Q: What does GGA-PBEsol give for AlBN2 [R3m] (+2% biaxial strain in the (0001) plane, other dimensions held)?
A: The E(ε) − E(0) is 11.58 meV/atom and the mean biaxial stress (tension positive) is 11.10 GPa.